Calculated properties

We ran MS0 on hexagonal CaO (space group P6$_3$/mmc) and found that its direction-averaged hole mass m$_h$ (harmonic mean) is 0.887 m_0 and its median optical excitation energy is 9.143 eV.
We ran rVV10 on triclinic C$_4$H$_8$N$_{10}$O$_8$ (space group P$\bar{1}$) (remark: doubtful) and found that its direction-averaged hole mass m$_h$ (harmonic mean) is 5.130 m_0.
We ran r2SCAN+D3(BJ) on monoclinic ordered GaSe$_{0.75}$S$_{0.25}$ (space group Cm) and found that its direction-averaged hole mass m$_h$ (harmonic mean) is 0.360 m_0.
We ran rVV10 on monoclinic C$_4$Cl$_2$F$_6$Te (space group C2/c) (remark: doubtful) and found that its direction-averaged hole mass m$_h$ (harmonic mean) is 3.130 m_0.
We ran r²SCAN on monoclinic Fe$_2$N$_3$NaSr$_2$ (space group C2/c) (uniaxial strain ε = -3% along [100]) (remark: doubtful) and found that its direction-averaged hole mass m$_h$ (harmonic mean) is 1.224 m_0.
When orthorhombic Bi$_2$O$_2$S (space group Pnnm) (+1.5% (100) biaxial strain, out-of-plane dimension fixed) is calculated with rSCAN (remark: doubtful), the direction-averaged hole mass m$_h$ (harmonic mean) is 0.914 m_0.
When orthorhombic Al$_5$As$_3$Se$_3$ (space group Pmm2) (pressurized to 2 GPa) is calculated with r²SCAN, the direction-averaged hole mass m$_h$ (harmonic mean) is 0.915 m_0.
When orthorhombic Hg$_3$PbSe$_3$Te (space group Pmm2) is calculated with GGA-PBEsol, the direction-averaged hole mass m$_h$ (harmonic mean) is 1.379 m_0.
When orthorhombic Cs$_2$HfNa$_2$Te$_4$ (space group C222) is calculated with AM05, the direction-averaged hole mass m$_h$ (harmonic mean) is 0.994 m_0.
When monoclinic C$_2$H$_6$Hg (space group P2$_1$/c) (pressurized to 0.5 GPa) is calculated with HSE06+D3 (remark: doubtful), the direction-averaged hole mass m$_h$ (harmonic mean) is 2.037 m_0.
When monoclinic ordered PbCd$_2$Se$_{1.5}$Te$_{1.5}$ (space group Cm) (pressurized to 3 GPa) is calculated with r²SCAN, the direction-averaged hole mass m$_h$ (harmonic mean) is 0.656 m_0.
We ran LDA on rhombohedral Au$_3$S$_3$TaTe (space group R3m) and found that its direction-averaged hole mass m$_h$ (harmonic mean) is 0.432 m_0.
When monoclinic C$_6$H$_9$N$_3$S$_2$ (space group P2$_1$) (+1.5% (001) biaxial strain) is calculated with LDA (remark: doubtful), the direction-averaged hole mass m$_h$ (harmonic mean) is 4.499 m_0.
When monoclinic AlAsSe (space group P2$_1$/m) is calculated with LDA, the direction-averaged hole mass m$_h$ (harmonic mean) is 0.577 m_0.
We ran LDA on rhodochrosite (MnCO3) (+2% [0001] uniaxial strain, lateral dimensions fixed) (remark: doubtful) and found that its direction-averaged hole mass m$_h$ (harmonic mean) is 3.065 m_0.
We ran r²SCAN on cubic MgMo$_5$S$_8$ (space group F$\bar{4}$3m) (remark: doubtful: the gap is so narrow that the bands may be inverted) and found that its direction-averaged hole mass m$_h$ (harmonic mean) is 1.756 m_0.
We ran rVV10 on monoclinic C$_2$H$_9$N$_4$Te$_4$P (space group Cc) and found that its direction-averaged hole mass m$_h$ (harmonic mean) is 0.799 m_0.
We ran r2SCAN+rVV10 on trigonal ILaNiO$_6$ (space group P312) (remark: doubtful) and found that its direction-averaged hole mass m$_h$ (harmonic mean) is 3.962 m_0.
We ran HSE06+D3 on orthorhombic ClSeY (space group Pmmn) (remark: doubtful) and found that its direction-averaged hole mass m$_h$ (harmonic mean) is 0.688 m_0.
We ran LDA on Ba3ZrTi2O9 (space group Pmm2) (+3% biaxial strain in the (010) plane) (remark: doubtful) and found that its direction-averaged hole mass m$_h$ (harmonic mean) is 1.348 m_0.
When BeZnSe2 (space group Cm) (+1.6% uniaxial strain along [010]) is calculated with r²SCAN, the direction-averaged hole mass m$_h$ (harmonic mean) is 0.359 m_0, the energy relative to the unstrained structure is 1.543 meV/atom and the uniaxial stress σ (positive in tension) is 1.625 GPa.
When C4H10Se (space group P1) is calculated with HSE06+D3(BJ) (remark: doubtful), the direction-averaged hole mass m$_h$ (harmonic mean) is 4.634 m_0.
We ran vdW-DF-cx on orthorhombic C$_4$H$_{10}$NO$_5$Re (space group Pca2$_1$) (pressurized to 2 GPa) (remark: doubtful) and found that its direction-averaged hole mass m$_h$ (harmonic mean) is 5.774 m_0.
We ran r2SCAN+D4+SOC on monoclinic C$_2$O$_6$S$_2$Sb$_2$ (space group C2/c) (pressurized to 6 GPa) and found that its direction-averaged hole mass m$_h$ (harmonic mean) is 0.905 m_0.